Calculated properties

Calculations on gaseous Ir(C2H5)Cl3I with ωB97M-V//ωB97X-D3(BJ) yield a 2S+1 (ground state) of 1.
Calculations on gaseous Fe(acac)3 (name: tris(acetylacetonato)iron) with ωB97M-V//ωB97X-D3(BJ) yield a lowest-energy spin multiplicity of 6.
With ωB97M-V//ωB97X-D3(BJ), we obtain for gaseous CoH(CH3)(CO)3 (remark: a species has a lower, rearranged form) a 2S+1 (ground state) of 2.
Calculations on gaseous Ni(OH)(dmap) (name: (1-dimethylamino-2-propoxo)(hydroxo)nickel) with ωB97M-V//ωB97X-D3(BJ) yield a lowest-energy spin multiplicity of 3.